Simulation summary

Compound  Case  Theory  Remark  Stable charge with the Fermi level at the VBM of In0.5Ga0.5As [e]  Stable charge with the Fermi level at the CBM of In0.5Ga0.5As [e]
As_Ga defect near the Al<sub>2</sub>O<sub>3</sub>-on-In<sub>0.5</sub>Ga<sub>0.5</sub>As(110) interface  5.0 Å deep in In<sub>0.5</sub>Ga<sub>0.5</sub>As at the lower interface 2, In<sub>0.5</sub>Ga<sub>0.5</sub>As(110)/Al<sub>2</sub>O<sub>3</sub>, 4 As neighbours  TASK  one site in one model; shallow levels aren't counted  2  0.00